When the point defect C_O in m-zirconia (charge +3, spin 1/2, on the O site with 3 Zr at a mean 2.09 Å, about C1 symmetry, nucleus: Zr with 6 O at 2.03 to 2.32 Å and 1 C at 2.48 Å, 2.48 Å from the atom with the most spin) is calculated with HSE06 (remark: the isotropic part is numerically unsure by about 3 MHz; the isotropic part lacks core polarization), the ⁹¹Zr hyperfine interaction tensor eigenvalue closest to zero is -32.4 MHz, the intermediate-magnitude principal value of the ⁹¹Zr hyperfine tensor is -33.0 MHz and the largest-magnitude principal value of the ⁹¹Zr hyperfine tensor is -55.7 MHz.